Computed values

We ran vdW-DF-cx on Zn₂GeS₄ (I-42m) (remark: doubtful: it includes the strain energy of another functional's geometry) and found that its energy of formation is -0.7 eV/atom.
When Na4Au2PAs (Amm2) is calculated with DFT-r2SCAN, the energy of formation is -0.6 eV/atom.
When Hf₃Se₃S₂Te (P1) is calculated with rev-vdW-DF2, the energy of formation is -1.4 eV/atom.
When alpha-Bi2SeO5 (Aem2) is calculated with r2SCAN+D3(BJ), the energy of formation is -1.2 eV/atom. Experiment gives it a formation enthalpy of -884.5 kJ/mol (298.15 K, determinations scatter widely, none recommended, decomposition vapour pressure).
We ran RPA@r2SCAN on Ag2POF5 (Imm2) (remark: doubtful: it includes the strain energy of another functional's geometry) and found that its energy of formation is -1.8 eV/atom.
When MgLaZnIn₂ (I-4m2) is calculated with PBEsol+D3(BJ), the energy of formation is -0.4 eV/atom.
When Mn₂Mo (I4/mmm) is calculated with OFR2 (remark: doubtful), the energy of formation is 0.1 eV/atom.
We ran DFT-HSE06 on NaZr2AsTe2 (R-3m) and found that its energy of formation is -1.2 eV/atom.
When InGa₄PSb₄ (R3m) is calculated with WC, the energy of formation is -0.1 eV/atom.
We ran SOGGA11 on Mo2NbSb (P42/mmc) and found that its energy of formation is -0.1 eV/atom.
We ran DFT-PBEsol on Ti₂Ni₅Pd (I4/mmm) and found that its energy of formation is -0.5 eV/atom.
We ran DFT (LDA) on Hg₃ZnSTe₃ (Amm2) and found that its energy of formation is -0.2 eV/atom.
We ran PET-OMAD-S (machine-learned potential) on Sr₃Zn₃BiAs₂H₃ (R3) and found that its energy of formation is -0.6 eV/atom.
We ran DFT-HSE06 on Li₅H₄F (R-3m) (remark: doubtful: it includes the strain energy of another functional's geometry) and found that its energy of formation is -1.0 eV/atom.
We ran DFT-HSE06 on BaCo2SbAs (I4mm) (remark: doubtful: the cells may be in different spin or electronic states, so their differences needn't come from the stated change) and found that its energy of formation is -0.3 eV/atom.
We ran DFT-PBEsol on Li3SbS4 (P-43m) and found that its energy of formation is -0.8 eV/atom.
We ran PBEsol+SOC on Li₂BaSnTe₂Se₂ (Fmm2) (remark: doubtful: it includes the strain energy of another functional's geometry) and found that its energy of formation is -1.0 eV/atom.
We ran DFT-r2SCAN on Sr₂CuIn₃ (Cm) and found that its energy of formation is -0.5 eV/atom.
When ZnHg₂Te₃ (I2₁2₁2₁) is calculated with rVV10 (remark: doubtful: it includes the strain energy of another functional's geometry), the energy of formation is -0.1 eV/atom.
We ran DFT-PBEsol on Sr₂HgO₂Br₂ (C2/m) and found that its energy of formation is -2.1 eV/atom.
We ran DFT-PBEsol on Ta2Al3Si (Fmmm) and found that its energy of formation is 0.0 eV/atom.
We ran HSE06+D3(BJ) on InSiTe3 (R-3) and found that its energy of formation is -0.3 eV/atom.
When Na₂TlBiI₆ (R3) is calculated with PET-OMat-S (machine-learned potential), the energy of formation is -0.9 eV/atom.
We ran r2SCAN+rVV10 on K₄NiP₂S₈ (P-1) and found that its energy of formation is -1.0 eV/atom.